First-principles data

1. MgZnCl4 [P21/c]: DFT (r2SCAN) calculated density 2.69 g/cm3, E<sub>compound</sub> − E<sub>competing</sub> phases 34 meV/atom, cohesive energy per atom 3.13 eV atom⁻¹
2. Ag3 Cd1 Ga2 [P-62m]: DFT (r2SCAN) calculated density 9.05 g/cm3, E<sub>compound</sub> − E<sub>competing</sub> phases 48 meV/atom, cohesive energy per atom 2.55 eV atom⁻¹, density of states at the Fermi level 0.25 per eV per atom
3. Bi1 Tl1 [P4/mmm]: r²SCAN+rVV10 calculated density 11.10 g/cm3, cohesive energy per atom 2.44 eV atom⁻¹, density of states at the Fermi level 0.51 per eV per atom
4. O6 Pb2 Ti1 V1 [P4mm]: r²SCAN+U calculated density 7.52 g/cm3, E<sub>compound</sub> − E<sub>competing</sub> phases 6 meV/atom
5. HfNbC [Pmn21]: DFT (r2SCAN) calculated density 10.35 g/cm3, E<sub>compound</sub> − E<sub>competing</sub> phases 102 meV/atom, cohesive energy per atom 7.44 eV atom⁻¹, density of states at the Fermi level 0.35 per eV per atom
6. Al6 B7 N7 Se6 Si6 [P3]: r²SCAN+rVV10 calculated density 2.90 g/cm3, E<sub>compound</sub> − E<sub>competing</sub> phases 35 meV/atom, cohesive energy per atom 5.47 eV atom⁻¹
7. Li4Ge9O20 [I41/a]: r²SCAN+U calculated density 4.51 g/cm3
8. Na1 Nb1 O5 Si1 [Pnma]: DFT (r2SCAN) calculated density 3.72 g/cm3, E<sub>compound</sub> − E<sub>competing</sub> phases 21 meV/atom, cohesive energy per atom 6.14 eV atom⁻¹
9. Ag1 In2 Li1 Te4 [I-4]: DFT (r2SCAN) calculated density 5.26 g/cm3, E<sub>compound</sub> − E<sub>competing</sub> phases 0 meV/atom, cohesive energy per atom 2.87 eV atom⁻¹
10. Co1 Mn2 Pd1 [Fm-3m]: DFT (r2SCAN) calculated density 8.49 g/cm3, E<sub>compound</sub> − E<sub>competing</sub> phases 121 meV/atom, cohesive energy per atom 4.07 eV atom⁻¹, density of states at the Fermi level 0.38 per eV per atom
11. Ga7 In1 N8 [Cm]: DFT (r2SCAN) calculated density 6.26 g/cm3, E<sub>compound</sub> − E<sub>competing</sub> phases 30 meV/atom, cohesive energy per atom 4.34 eV atom⁻¹
12. Ba1 Cd2 In1 Sn1 [P4/nmm]: DFT (r2SCAN) calculated density 6.75 g/cm3, E<sub>compound</sub> − E<sub>competing</sub> phases 50 meV/atom, cohesive energy per atom 2.40 eV atom⁻¹, density of states at the Fermi level 0.39 per eV per atom
13. As2 Sb5 Ta10 Te1 [Pm]: r²SCAN+rVV10 calculated density 12.33 g/cm3, E<sub>compound</sub> − E<sub>competing</sub> phases 15 meV/atom, cohesive energy per atom 6.21 eV atom⁻¹, density of states at the Fermi level 0.36 per eV per atom
14. TiNbRu2 [Cmmm]: DFT (r2SCAN) calculated density 9.44 g/cm3, cohesive energy per atom 6.46 eV atom⁻¹, density of states at the Fermi level 0.803 per eV per atom
15. As1 S1 Si1 [P-1]: r²SCAN+rVV10 calculated density 3.22 g/cm3, E<sub>compound</sub> − E<sub>competing</sub> phases 67 meV/atom, cohesive energy per atom 4.01 eV atom⁻¹
16. F6 Ge1 In1 [R-3]: r²SCAN+rVV10 calculated density 4.67 g/cm3, E<sub>compound</sub> − E<sub>competing</sub> phases 132 meV/atom, cohesive energy per atom 4.04 eV atom⁻¹, density of states at the Fermi level 0.10 per eV per atom
17. Cu3 Mg2 O6 Ta1 [C2/m]: r²SCAN+U calculated density 6.05 g/cm3
18. vulcanite CuTe [Pmmn]: rev-vdW-DF2 calculated density 7.00 g/cm3, density of states at the Fermi level 0.383 per eV per atom; vs measured: density 7.09 g/cm³ (orthorhombic, 298 K)
19. Li2 O3 Ti1 [Cmc2<sub>1</sub>]: r²SCAN+U calculated density 2.75 g/cm3, E<sub>compound</sub> − E<sub>competing</sub> phases 78 meV/atom; vs measured: Li2 O3 Ti1 (C2/c): density 3.43 g/cm³
20. Mg4 Pd1 Rh1 [I422]: DFT (r2SCAN) calculated density 4.56 g/cm3, cohesive energy per atom 3.20 eV atom⁻¹, density of states at the Fermi level 0.324 per eV per atom
21. MnCoNi6 [P4/mmm]: DFT (r2SCAN) calculated density 8.88 g/cm3, E<sub>compound</sub> − E<sub>competing</sub> phases 11 meV/atom, cohesive energy per atom 4.56 eV atom⁻¹, density of states at the Fermi level 0.81 per eV per atom
22. CaZn9Si2 [I41/amd]: DFT (r2SCAN) calculated density 5.97 g/cm3, E<sub>compound</sub> − E<sub>competing</sub> phases 162 meV/atom, cohesive energy per atom 2.08 eV atom⁻¹, density of states at the Fermi level 0.27 per eV per atom
23. N3 Nb1 Ta1 [R-3]: DFT (r2SCAN) calculated density 9.09 g/cm3, E<sub>compound</sub> − E<sub>competing</sub> phases 126 meV/atom, cohesive energy per atom 6.87 eV atom⁻¹, density of states at the Fermi level 0.43 per eV per atom
24. Mg3 N1 P1 [R-3c]: DFT (r2SCAN) calculated density 2.72 g/cm3, cohesive energy per atom 3.55 eV atom⁻¹